Compound, System, Functional, Remark, Result
H_i in amorphous SnO₂, -, HISS, "a learned potential made the glass; not checked against measurements; some of its traps are shallow in r2SCAN, and may ionise in a larger cell", "standard deviation over sites of the transition level (+1/-1) 0.30 eV; standard deviation over sites of the transition level (+1/-1, after any downhill hop at each charge) 0.32 eV"
"In-Ga-Zn oxide (amorphous, 3:2:1 metal atomic ratio)", "In atom (bonded to 5 O; 2.74 Å from the defect) at interstitial H (charge -1; as a hydroxyl; nearest metals Zn at 2.4 Å, Zn at 2.6 Å, Ga at 2.7 Å, In at 2.7 Å and In at 3.0 Å)", r²SCAN, "such values missed their lab check, which had only other elements; a learned potential made the glass; metals trap two of the electrons, and in HSE06 such forms are almost never as stable as charge +1; includes a lasting rearrangement of the glass; the sign means little, as η is near 1", quadrupole coupling C_Q of ¹¹⁵In -111 MHz; field-gradient asymmetry η 0.93
Ga1 Sb1, "Nb dopant on a Ga site, optimal growth conditions for doping, Nb at -0.71 eV and Ga at -0.26 eV on a chemical-potential scale where the pure elements are 0", r2SCAN+rVV10 with HSE06 band edges, an unsure finite-size correction; not converged with the cell's size; not checked against measurements, formation energy with Fermi level at valence band top (charge +1) 2.67 eV
O1 Zn1, "defect pair of a Na dopant on a Zn site and a Na dopant on a Zn site, charge -1, spin 1/2, about Cs symmetry, nucleus: Zn with 4 O at 1.93 to 2.00 Å, 4.59 Å from the atom with the most spin, mean of 2 alike", DD-PBE0 on HSE06 geometries, the isotropic part lacks core polarization, isotropic ⁶⁷Zn hyperfine coupling a -1.34 MHz; axial ⁶⁷Zn hyperfine coupling b (A∥ = a + 2b) 0.19 MHz